DFT results

formula  symmetry  system  functional  remark  result  lab value
La$_3$Ag$_2$Al$_7$  R$\bar{3}$m, #166  -  HSEsol  -  density of states N(E) averaged over approximately E$_F$ ± 0.4 eV 0.330 states/eV per atom  -
Sc2MnAgC  P4/mmm  -  DFT (PBEsol)  not the ground state  density of states N(E) averaged over approximately E$_F$ ± 0.4 eV 0.805 states/eV per atom; electron spin polarization in an energy window around E$_F$ -38.77 %; highest spin moment of any atom 1.449 Bohr magnetons  -
Zn3Mo2O9  P21/m  Ti substituting for Zn (site 2 of 3), 1 in 6  DFT (r2SCAN)  -  a 7.764 Å; cell length b 7.076 Å; lattice constant c 8.383 Å; mean distance between the dopant and its 5 nearest neighbours 1.966 Å; ΔV$_{atom}$/V$_{atom}$ 0.255 %  -
YPdAs  P4/nmm, #129  substitutional Sb on the As site, 1 in 8  MACE-MPA-0 (machine-learned potential)  -  substitutional energy 0.38 eV  -
Ga2PAs  Pmc21  -  hybrid DFT (HSE06)  -  average electron effective mass 0.17 mₑ  -
SrFeO6I  P312  (11-20) surface, 10.4 Å film  hybrid DFT (HSE06)  not the ground state; doubtful: two programs disagree under PBEsol  highest spin moment of any atom 3.171 Bohr magnetons  -
VCo3Ni4  I4/mmm  (100) surface, 6.9 Å film  DFT (r2SCAN)  doubtful  density of states N(E) averaged over approximately E$_F$ ± 0.2 eV 0.888 states/eV per atom; electron spin polarization in an energy window around E$_F$ -46.51 %; highest spin moment of any atom 2.151 Bohr magnetons  -
MoCo$_2$Pt  -  film, in (100) orientation,, about 7 Å thick, with Rh for the outermost Co  DFT (LDA)  -  density of states N(E) averaged over approximately E$_F$ ± 0.2 eV 1.301 states/eV per atom; electron spin polarization in an energy window around E$_F$ -11.01 %; highest spin moment of any atom 0.697 Bohr magnetons  -
(010)-oriented Sn$_5$S$_6$ surface  C2/m, #12  11.2 Å film  hybrid DFT (HSE06)  -  computed band gap E$_g$ 1.09 eV  -
(110)-oriented Ba$_2$Sn$_3$O$_8$ surface  C2/m, #12  11.4 Å film  hybrid DFT (HSE06)  -  computed direct band gap 3.689 eV  -
In$_4$AlAs$_3$Sb$_2$  R3m, #160  -  r²SCAN+D3(BJ)  -  density of states N(E) averaged over approximately E$_F$ ± 0.4 eV 0.042 states/eV per atom  -
TaCu$_5$  -  film, in (101) orientation,, about 10 Å thick ({301} on the underlying tetragonal axes), with Rh for the outermost Cu  DFT (r2SCAN)  -  density of states N(E) averaged over approximately E$_F$ ± 0.2 eV 0.677 states/eV per atom  -
2H-niobium disulfide  -  substitutional Li on the Nb site, 1 in 8  DFT (LDA)  -  density of states N(E) averaged over approximately E$_F$ ± 0.4 eV 0.611 states/eV per atom  -
Hf2Au8Zn  Immm  -  DFT (PBEsol)  without LO-TO splitting  maximum zone-center phonon frequency (no LO-TO splitting) 232 cm⁻¹  -
Mg$_4$PdBi  C2/c, #15  neutral Bi-on-Mg antisite defect (4-fold site), 24-atom cell  DFT (PBEsol)  -  density of states N(E) averaged over approximately E$_F$ ± 0.4 eV 0.341 states/eV per atom  -
Mg$_8$Ag$_2$In  Imm2, #44  substitutional Ga on the In site, 1 in 4  PET-MAD-S 1.6 (machine-learned potential)  -  substitutional energy -0.19 eV  -
Hf$_2$ZrMo$_3$N$_6$  P$\bar{6}$2m, #189  -  PET-OMat-S (machine-learned potential)  -  lowest optical phonon frequency at Γ (imaginary shown as negative) 152.5 cm⁻¹  -
half-Heusler TiPtGe  F$\bar{4}$3m, #216  substitutional Sr on the Ti site, 1 in 8  AM05  -  computed largest energy gap near the Fermi level 0.664 eV; computed ε(lowest unoccupied) − ε(highest occupied) 0.000 eV  -
Heusler-type trimanganese silicide  -  substitutional Rh on the Si site, 25% Rh  DFT (r2SCAN)  doubtful: the cells may be in different spin or electronic states, so their differences needn't come from the stated change  a 5.861 Å; mean distance between the dopant and its 8 nearest neighbours 2.569 Å; ΔV$_{atom}$/V$_{atom}$ 16.49 %  -
Ni3In  P63/mmc  Cd substituting for In, 1 in 6  DFT (PBEsol)  -  density of states N(E) averaged over approximately E$_F$ ± 0.4 eV 1.180 states/eV per atom; electron spin polarization in an energy window around E$_F$ -24.52 %; highest spin moment of any atom 0.234 Bohr magnetons  -
Ge$_{15}$Si  Fmm2, #42  neutral vacancy on the Ge sublattice (site 2 of 5), 32-atom cell, Ge-rich  DFT (PBEsol)  doubtful  energy of formation 2.26 eV  -
Ru5Ir  P-62m  (10-10) surface, 8.1 Å film  SCAN+rVV10  -  density of states N(E) averaged over approximately E$_F$ ± 0.2 eV 1.361 states/eV per atom  -
Lu$_2$AuCu  Pmc2$_1$, #26  -  PET-OMat-S (machine-learned potential)  -  ΔH$_f$ -0.62 eV atom⁻¹  -
alpha-PbO2  Pbcn  (010) surface, 14.8 Å film  hybrid DFT (HSE06)  -  computed band gap E$_g$ 1.04 eV  bulk PbO2 (β, P42/mnm): optical gap = 1.7 eV